- Cs3GaP2 in #14: r²SCAN+rVV10 mean Bader charge (Cs) 0.71 e, mean Bader charge (Ga) 0.59 e, mean Bader charge (P) -1.37 e
- Zr2AuGa3 in Fmmm: DFT (r2SCAN) mean Bader charge (Zr) 1.40 e, mean Bader charge (Au) -1.43 e, mean Bader charge (Ga) -0.46 e
- GeHoTi in #129: DFT (r2SCAN) mean Bader charge (Ho) 1.41 e, mean Bader charge (Ti) 0.76 e, mean Bader charge (Ge) -2.17 e
- BrHg2NaO2 in #180: DFT (r2SCAN) mean Bader charge (Na) 0.89 e, mean Bader charge (Hg) 0.90 e, mean Bader charge (O) -1.02 e, mean Bader charge (Br) -0.65 e
- Fe3S4Tl2 in #72: DFT (r2SCAN) mean Bader charge (Tl) 0.64 e, mean Bader charge (Fe) 0.95 e, mean Bader charge (S) -1.04 e
- LaCu2Au4 in I4/mmm: DFT (r2SCAN) mean Bader charge (La) 1.71 e, mean Bader charge (Cu) 0.26 e, mean Bader charge (Au) -0.56 e
- Ge2PdTe4 in #166: r²SCAN+rVV10 mean Bader charge (Pd) -0.14 e, mean Bader charge (Ge) 0.37 e, mean Bader charge (Te) -0.15 e
- AgSe5 in #9: r²SCAN+rVV10 mean Bader charge (Ag) 0.33 e, mean Bader charge (Se) -0.07 e
- Ni2Pt8Rh in #2: DFT (r2SCAN) mean Bader charge (Ni) 0.53 e, mean Bader charge (Rh) 0.22 e, mean Bader charge (Pt) -0.16 e
- GaInMg4Pt2 in #187: DFT (r2SCAN) mean Bader charge (Mg) 1.54 e, mean Bader charge (Pt) -3.05 e, mean Bader charge (In) 0.00 e, mean Bader charge (Ga) -0.05 e
- GaSnY2 in #38: DFT (r2SCAN) mean Bader charge (Y) 1.55 e, mean Bader charge (Ga) -1.43 e, mean Bader charge (Sn) -1.67 e
- BaRh4Se8 in C2/m: DFT (r2SCAN) mean Bader charge (Ba) 1.44 e, mean Bader charge (Rh) 0.34 e, mean Bader charge (Se) -0.35 e
- C11H15N3O3 in #2: r²SCAN+rVV10 mean Bader charge (C) 0.52 e, mean Bader charge (H) 0.13 e, mean Bader charge (O) -1.25 e, mean Bader charge (N) -1.32 e
- KSrMnI5 in C2/c: r²SCAN+U+rVV10 mean Bader charge (K) 0.86 e, mean Bader charge (Sr) 1.55 e, mean Bader charge (Mn) 1.18 e, mean Bader charge (I) -0.72 e
- AcAsMnO6 in #149: r²SCAN+U mean Bader charge (Mn) 2.01 e, mean Bader charge (Ac) 2.43 e, mean Bader charge (As) 2.88 e, mean Bader charge (O) -1.22 e
- CoGaNi2 in #12: DFT (r2SCAN) mean Bader charge (Ni) -0.19 e, mean Bader charge (Co) 0.03 e, mean Bader charge (Ga) 0.34 e